Computed values

a (111) superlattice composed of the perovskites SrZrO₃ and BaZrO₃ (period of 1 + 1 cation planes, relaxed to zero stress) was studied in PBEsol (remark: not checked against measurements), where its energy of formation from the perovskites, 0.5 SrZrO₃ + 0.5 BaZrO₃ equals 51.9 meV per formula unit.